Computed values

compound, space group, method, remark, "energy of mixing ΔE_mix (reference states: Mn₃FeNi₂ and Mn₃CoNi₂, both in space group P4/mmm) [meV/atom]"
Mn6FeCoNi4, I4/mmm, optB86b-vdW, doubtful: it includes the strain energy of another functional's geometry, 3.383